First-principles data

1. K2PtI2Br4 [I4/mmm]: r2SCAN r2SCAN gap without the coupling 0.79 eV
2. K2LiP [Cmcm]: r2SCAN r2SCAN gap without the coupling 1.43 eV
3. K2BeSnS4 [I-4]: r2SCAN r2SCAN gap without the coupling 2.90 eV
4. CsMo2O8Y [P2/c]: r2SCAN r2SCAN gap without the coupling 3.94 eV
5. Br6Cs2Se [Fm-3m]: r2SCAN r2SCAN gap without the coupling 1.98 eV
6. HfO6Pt2 [P-31m]: r2SCAN r2SCAN gap without the coupling 2.04 eV
7. Cl7Cs3Pb2 [I4/mmm]: r2SCAN r2SCAN gap without the coupling 2.76 eV
8. O6Ra2ScTa [Fm-3m]: r2SCAN r2SCAN gap without the coupling 3.63 eV